Simulation summary

Q: What does r²SCAN + transition-state theory with r²SCAN vibrations give for SiTa₂ [I4/mcm] (0.2 at.% Ta-rich) (remark: this method missed its lab check on diffusion in compounds; a lower path may exist)?
A: The Arrhenius activation energy at 300 °C of the net-transport (not tracer) diffusivity of Ta (along c) is 2.50 eV, the log10 of the net-transport (not tracer) diffusivity of Ta in cm²/s at 100 °C (along c) is -37.4, the log10 of the net-transport (not tracer) diffusivity of Ta in cm²/s at 300 °C (along c) is -25.6, the log10 of the net-transport (not tracer) diffusivity of Ta in cm²/s at 400 °C (along c) is -22.3, the prefactor of the net-transport (not tracer) diffusivity of Ta (along c) is 0.0003 cm²/s and the activation volume of the net-transport (not tracer) diffusivity of Ta (along c) is 0.29 atomic volumes.